First-principles data

Sn3TiSr (P6_3/mmc, no. 194) was studied in DFT (r2SCAN), where its average net Bader charge per Sr atom equals 1.37 e, its average net Bader charge per Ti atom equals 1.08 e and its average net Bader charge per Sn atom equals -0.82 e. Within DFT (r2SCAN), IrRhMgY (F-43m, no. 216) is found to have an average net Bader charge per Y atom of 1.64 e, an average net Bader charge per Mg atom of 1.59 e, an average net Bader charge per Rh atom of -1.28 e and an average net Bader charge per Ir atom of -1.95 e. Na2CoPO4F (Pbcn, no. 60) was studied in r2SCAN+U, where its average net Bader charge per Na atom equals 0.89 e, its average net Bader charge per Co atom equals 1.48 e, its average net Bader charge per P atom equals 3.87 e, its average net Bader charge per O atom equals -1.58 e and its average net Bader charge per F atom equals -0.83 e. Within DFT (r2SCAN), AlV5C2 (Immm, no. 71) is found to have an average net Bader charge per V atom of 0.79 e, an average net Bader charge per Al atom of -0.17 e and an average net Bader charge per C atom of -1.89 e.